LuSnSbO6 (P312, no. 149) by HISS → theoretical minimum vertical band gap 5.852 eV
Ge5S2Te3 (Cm, no. 8) by B3LYP → theoretical minimum vertical band gap 1.595 eV
CsRbSr2P2 (P4mm, no. 99), at the lattice parameters of CsRbSr2As2 by vdW-DF3-opt1 → theoretical minimum vertical band gap 1.094 eV
ZnTe (zinc telluride) by rMS-RPBEl → theoretical minimum vertical band gap 1.336 eV; vs expt.: band gap 2.26 eV (bulk)